Computed values

Co1 Ru1 Si2 (P2_1)
functional: PBE
shortest interatomic distance d_min: 2.324 angstrom

Ge1 O6 Se2 (P2_1/c)
functional: r²SCAN
shortest interatomic distance d_min: 1.716 angstrom

Nb2 S5 (C2)
functional: PBE
shortest interatomic distance d_min: 2.254 angstrom

indium disilicate (C2/m)
functional: PBEsol
shortest interatomic distance d_min: 1.620 angstrom